Calculated properties

- PbAt2 (space group P63mc, No. 186): HSE06 calculated electronic band gap 2.15 eV
- ZnSnO3 (space group R32, No. 155): PBEsol+D3(BJ) harmonic mean of the directional hole effective masses 1.631 m_0, arithmetic mean of the Voigt and Reuss shear moduli 61.71 GPa, polycrystalline Young's modulus (Hill) 165.4 GPa, second-order elastic constant C11 280.7 GPa, second-order elastic constant C12 156.8 GPa